DFT results

Sr2TaNO3 in Cmcm, -2.4% biaxial strain in the (010) plane; r2SCAN+rVV10; energy relative to the unstrained cell 15.46 meV/atom; mean in-plane stress, positive in tension -7.272 GPa
ordered Mg<sub>0.75</sub>Cd<sub>0.25</sub>Se in R-3m; r²SCAN; lowest optical phonon at the zone centre (negative if imaginary) 63.07 cm⁻¹; mean electronic relative permittivity 6.526; mean lattice thermal conductivity at 300 K 2.196 W/(m K); lattice thermal conductivity across the c axis at 300 K 2.302 W/(m K); lattice thermal conductivity along the c axis at 300 K 1.984 W/(m K); mean lattice thermal conductivity at 300 K with a single isotope of each element 2.224 W/(m K)
AlGaSTe<sub>2</sub> in Cc; optB88-vdW; hole mass (harmonic mean over directions) 0.492 m_e
BaSrMg4 in F-43m; r²SCAN; energy of formation -0.10 eV/atom